| compound | symmetry | method | absorption of a small sphere in water (400 to 700 nm) [μm²/μm³] | absorption of a small sphere in water (700 to 1350 nm) [μm²/μm³] |
|---|---|---|---|---|
| BaNiCuGe | R3m | r²SCAN | 27 | 6.4 |
| Pd3B | #44 | r²SCAN | 20 | 4.6 |
| Ga2SrGe2 | #164 | r²SCAN | 7.7 | 2.0 |
| NaSiP | #63 | r²SCAN | 2.7 | 6.7 |